With HSE06 hybrid DFT, we obtain for NaLiHg2F6 (R-3) a calculated E<sub>g</sub> of 3.96 eV.
Calculations on Sr<sub>2</sub>MnReO<sub>6</sub> double perovskite with r2SCAN+U yield a calculated E<sub>g</sub> of 0.00 eV.
Calculations on NaIn2UBr6 (R3) with r2SCAN+U yield a calculated E<sub>g</sub> of 2.32 eV.
With r2SCAN+rVV10, we obtain for monoclinic C<sub>2</sub>H<sub>7</sub>NO<sub>2</sub>S (P2<sub>1</sub>/c, monoclinic) a calculated E<sub>g</sub> of 6.16 eV.
Calculations on ScIr4Ga3 (P4/mmm) with r2SCAN meta-GGA yield a calculated E<sub>g</sub> of 0.00 eV.
With HSE06 hybrid DFT, we obtain for trigonal SrHfTeO<sub>6</sub> (P-31c, trigonal) a calculated E<sub>g</sub> of 4.84 eV.
With r2SCAN meta-GGA, we obtain for monoclinic BaAmO<sub>3</sub> (C2/c, monoclinic) a calculated E<sub>g</sub> of 0.75 eV.
Calculations on orthorhombic Ca<sub>3</sub>PdSb<sub>2</sub> (Pnma, orthorhombic) with HSE06 hybrid DFT yield a calculated E<sub>g</sub> of 0.61 eV.
With HSE06 hybrid DFT, we obtain for Zr2NbSe4 (C2/m) a calculated E<sub>g</sub> of 0.00 eV.
Calculations on monoclinic K<sub>2</sub>Ni(NO<sub>3</sub>)<sub>4</sub> (Cc, monoclinic) with HSE06 hybrid DFT yield a calculated E<sub>g</sub> of 4.96 eV.
Calculations on tetragonal K<sub>2</sub>SeBr<sub>4</sub> (I4/mmm, tetragonal) with HSE06 hybrid DFT yield a calculated E<sub>g</sub> of 2.77 eV.
Calculations on monoclinic Mn(HSO<sub>4</sub>)<sub>2</sub>·H<sub>2</sub>O (P2<sub>1</sub>/c, monoclinic) with HSE06 hybrid DFT yield a calculated E<sub>g</sub> of 6.22 eV.
Calculations on monoclinic KNaBi<sub>2</sub>Cl<sub>8</sub> (P2/m, monoclinic) with HSE06 hybrid DFT yield a calculated E<sub>g</sub> of 3.35 eV.
With HSE06 hybrid DFT, we obtain for cubic ScAgSn (F-43m, cubic) a calculated E<sub>g</sub> of 0.00 eV.
With r2SCAN meta-GGA, we obtain for orthorhombic ordered ZnIn<sub>0.5</sub>Ga<sub>0.5</sub> (Cmcm, orthorhombic) a calculated E<sub>g</sub> of 0.00 eV.
Calculations on Na4RuH6 (R-3c) with HSE06 hybrid DFT yield a calculated E<sub>g</sub> of 3.42 eV.